{"compound": "Pt4Ag5", "space_group": "I4/mmm", "method": "DFT (PBEsol)", "near-Fermi-level density of states (DOS, window half-width ≈ 0.2 eV) [states/eV per atom]": 0.650, "polycrystalline shear modulus in the Voigt-Reuss-Hill approximation [GPa]": 49.77, "VRH Young's modulus [GPa]": 136.4, "c11 [GPa]": 250.3, "c12 [GPa]": 118.1, "c13 [GPa]": 157.3}
{"compound": "MgLaPd2Ge2", "space_group": "P-3m1, No. 164", "method": "optB86b-vdW", "near-Fermi-level density of states (DOS, window half-width ≈ 0.2 eV) [states/eV per atom]": 0.541}
{"compound": "Li2UN2(11-20)", "space_group": "P-3m1, No. 164", "system": "film 3.4 angstroms in thickness", "method": "DFT (PBEsol)", "near-Fermi-level density of states (DOS, window half-width ≈ 0.2 eV) [states/eV per atom]": 0.952, "DOS spin polarization near E_F [%]": 73.32, "max. atomic spin moment m_s [μ_B]": 1.005}
{"compound": "Nb5Se4(001)", "space_group": "I4/m, No. 87", "system": "film 3.4 angstroms in thickness", "method": "DFT (PBEsol)", "near-Fermi-level density of states (DOS, window half-width ≈ 0.2 eV) [states/eV per atom]": 0.749}
{"compound": "MgAuAg3", "space_group": "Cmcm, No. 63", "method": "DFT (r2SCAN)", "near-Fermi-level density of states (DOS, window half-width ≈ 0.2 eV) [states/eV per atom]": 0.286}
{"compound": "CrAs2", "space_group": "C2/m", "system": "(100) surface, 3.8 Å film", "method": "rev-vdW-DF2+SOC", "near-Fermi-level density of states (DOS, window half-width ≈ 0.2 eV) [states/eV per atom]": 0.535, "max. atomic spin moment m_s [μ_B]": 1.902, "largest absolute orbital contribution to an atom's magnetic moment [μ_B]": 0.005}
{"compound": "La2PdZn(010)", "space_group": "P2_1/m, No. 11", "system": "film 9.2 angstroms in thickness", "method": "rev-vdW-DF2", "near-Fermi-level density of states (DOS, window half-width ≈ 0.2 eV) [states/eV per atom]": 0.858}
{"compound": "TiTaMn(110)", "space_group": "I4mm, No. 107", "system": "film 10.7 angstroms in thickness", "method": "DFT (PBEsol)", "near-Fermi-level density of states (DOS, window half-width ≈ 0.2 eV) [states/eV per atom]": 0.824}
{"compound": "PtAgBi6", "space_group": "R-3, No. 148", "method": "DFT (PBEsol)", "near-Fermi-level density of states (DOS, window half-width ≈ 0.2 eV) [states/eV per atom]": 0.465, "polycrystalline shear modulus in the Voigt-Reuss-Hill approximation [GPa]": 17.12, "VRH Young's modulus [GPa]": 46.94, "c11 [GPa]": 92.69, "c12 [GPa]": 59.19, "c13 [GPa]": 50.42}
{"compound": "Ca2LaY(110)", "space_group": "P4mm, No. 99", "system": "film 10.5 angstroms in thickness", "method": "DFT (PBEsol)", "near-Fermi-level density of states (DOS, window half-width ≈ 0.2 eV) [states/eV per atom]": 1.500}
{"compound": "CaIrGa4(001)", "space_group": "Pmma, No. 51", "system": "film 6.9 angstroms in thickness", "method": "DFT (r2SCAN)", "near-Fermi-level density of states (DOS, window half-width ≈ 0.2 eV) [states/eV per atom]": 0.771}
{"compound": "Nb3CrAl2C2", "space_group": "P3m1, No. 156", "method": "hybrid DFT (HSE06)", "near-Fermi-level density of states (DOS, window half-width ≈ 0.2 eV) [states/eV per atom]": 0.297}
{"compound": "Au2AgSn4", "space_group": "R-3m, No. 166", "method": "DFT (PBEsol)", "near-Fermi-level density of states (DOS, window half-width ≈ 0.2 eV) [states/eV per atom]": 0.400}
{"compound": "SnGe3", "space_group": "R3m", "method": "optB86b-vdW", "near-Fermi-level density of states (DOS, window half-width ≈ 0.2 eV) [states/eV per atom]": 0.067}
{"compound": "MgRh2(10-10)", "space_group": "P6_3/mmc, No. 194", "system": "film 8.8 angstroms in thickness", "method": "DFT (r2SCAN)", "near-Fermi-level density of states (DOS, window half-width ≈ 0.2 eV) [states/eV per atom]": 0.790}
{"compound": "Fe6Co5Ni", "system": "(10-10)-oriented film, ≈10-Å-thick layer, film plane {211} in the underlying cubic frame", "method": "hybrid DFT (HSE06)", "near-Fermi-level density of states (DOS, window half-width ≈ 0.2 eV) [states/eV per atom]": 0.168, "DOS spin polarization near E_F [%]": 31.29, "max. atomic spin moment m_s [μ_B]": 3.410}
{"compound": "Hf2VPt", "space_group": "P4/mmm", "system": "(110) surface, 9.2 Å film", "method": "BLYP", "near-Fermi-level density of states (DOS, window half-width ≈ 0.2 eV) [states/eV per atom]": 1.087, "DOS spin polarization near E_F [%]": -18.12, "max. atomic spin moment m_s [μ_B]": 2.212}
{"compound": "Sc5As4Se(010)", "space_group": "Immm, No. 71", "system": "film 10.8 angstroms in thickness", "method": "DFT (PBEsol)", "near-Fermi-level density of states (DOS, window half-width ≈ 0.2 eV) [states/eV per atom]": 0.244}
{"compound": "La4Ir2Rh(001)", "space_group": "C2/m, No. 12", "system": "film 12.6 angstroms in thickness", "method": "DFT (PBEsol)", "near-Fermi-level density of states (DOS, window half-width ≈ 0.2 eV) [states/eV per atom]": 0.610}
{"compound": "TaSe3", "space_group": "P21/m", "system": "sheet, 1 layer", "method": "r²SCAN+D3(BJ)", "near-Fermi-level density of states (DOS, window half-width ≈ 0.2 eV) [states/eV per atom]": 0.115}
{"compound": "TiTaIn2", "space_group": "P4/mmm", "system": "(110) surface, 8.3 Å film", "method": "DFT (PBEsol)", "near-Fermi-level density of states (DOS, window half-width ≈ 0.2 eV) [states/eV per atom]": 0.868}
{"compound": "CaLaZn(100)", "space_group": "I4mm, No. 107", "system": "film 7.2 angstroms in thickness", "method": "r²SCAN+SOC", "near-Fermi-level density of states (DOS, window half-width ≈ 0.2 eV) [states/eV per atom]": 1.054}
{"compound": "BaNiSi(100)", "space_group": "P4/nmm, No. 129", "system": "film 12.0 angstroms in thickness", "method": "DFT (r2SCAN)", "near-Fermi-level density of states (DOS, window half-width ≈ 0.2 eV) [states/eV per atom]": 0.756}
{"compound": "ScZrSnC(11-20)", "space_group": "P-6m2, No. 187", "system": "film 5.0 angstroms in thickness", "method": "hybrid DFT (HSE06)", "near-Fermi-level density of states (DOS, window half-width ≈ 0.2 eV) [states/eV per atom]": 0.467}